Calculated properties

At the PBEsol level, NpN [P63/mmc, #194] shows a density of states N(E) averaged over approximately EF ± 0.2 eV of 1.756 states/eV per atom, a mean Fermi speed of 1.457 10⁵ m/s, a spin polarisation in the vicinity of the Fermi level of 47.00 %, a G_VRH of 60.40 GPa, a modulus of elasticity (Hill average) of 160.7 GPa and a maximum atom-resolved spin moment of 2.551 Bohr magnetons. Experiment gives NpN (Fm-3m) an ordered moment of 1.4 μB (for Np). At the MS-B86bl level, Ca2SnO4 [Pbam, #55] (-1.5% biaxial strain in the (010) plane) shows a calculated bandgap of 3.27 eV. In the lab, unstrained Ca2SnO4 (Pbam) shows a band gap of 5.05 eV. According to BEEF-vdW, Re8Ge [I4/mmm, #139] has a density of states N(E) averaged over approximately EF ± 0.2 eV of 0.731 states/eV per atom. According to r2SCAN, TiFe4Ir [F-43m] (remark: doubtful) has a B0 of 189 GPa. At the LDA level, USi3 [Pm-3m, #221] (+1.5% biaxial strain in the (001) plane) shows a density of states N(E) averaged over approximately EF ± 0.2 eV of 0.823 states/eV per atom and a mean Fermi speed of 4.075 10⁵ m/s. At the HSE06 level, MgNa2SiSe4 [I-42m, #121] (on the lattice of MgAg2SiSe4) shows a calculated direct band gap of 3.160 eV. According to PET-MAD-S 1.6 (machine-learned potential), Hf3Ti2In3 [Immm, #71] (+2.4% shear strain between [001] and [100]) has a ΔE vs. the undeformed cell of 2.056 meV/atom and a shear stress of 1.381 GPa. At the PET-OMat-S (machine-learned potential) level, CsHg2InTe4 [I222, #23] shows a lowest optical phonon frequency at Γ (imaginary shown as negative) of 17.30 cm⁻¹.